First-principles data

Within LC-ωPBE-D3(BJ)/SMD//B3LYP-D4 with no outer waters, the aqueous conversion of [MgCl(OH)(H2O)4] (octahedral, singlet) to [MgCl(OH)(H2O)2] (tetrahedral, singlet) (mass-balanced with liquid-phase water) (remark: not checked against measurements) is found to have a standard Gibbs energy change at 25 °C of -2.7 kJ/mol. Mg-substituted m-phase Hf₀.₅Zr₀.₅O₂ (P21/c) with a Mg cation fraction of 3.12% and a compensating O-vacancy fraction of 1.56% (coherent with the (001) plane of the polar phase at -3% biaxial strain, in its own most stable orientation, one SQS supercell (Zr₁₆Hf₁₅MgO₆₃)) was studied in DFT (r2SCAN) (remark: not checked against measurements), where its smallest of the three pseudocubic lattice parameters equals 4.898 Å, its intermediate edge length of the pseudocubic cell equals 5.100 Å and its longest pseudocubic lattice parameter equals 5.427 Å. An In atom (bonded to 5 O; 3.59 Å from the defect) at an O vacancy holding one H (charge -1; as H on metal; the missing O was bonded to 2 In, 1 Ga and 1 Zn; nearest metals Ga at 1.8 Å, Zn at 1.9 Å, In at 2.3 Å, In at 3.5 Å and In at 3.6 Å) in amorphous InGaZnO4 (cooled at 270 K/ps) was studied in DFT (r2SCAN) (remark: such values missed their lab check, which had only other elements; a learned potential made the glass; metals trap two of the electrons, and in HSE06 such forms are almost never as stable as charge +1; includes a lasting rearrangement of the glass), where its ¹¹⁵In NQCC (C_Q) equals -139 MHz and its ηQ equals 0.58. Within RPBE + harmonic transition-state theory on rescaled rev-vdW-DF2 geometries and vibrations, boron ingress at the (110) face of molybdenum (starting at the energetically preferred surface site and ending at the preferred site in the first 2.15 Å below the surface, 1.8 B atoms/nm²) (remark: not checked against measurements) is found to have a log₁₀(k/s⁻¹) at 200 °C of 2.1, a log₁₀(k/s⁻¹) at 300 °C of 4.0 and a log₁₀(k/s⁻¹) at 400 °C of 5.3.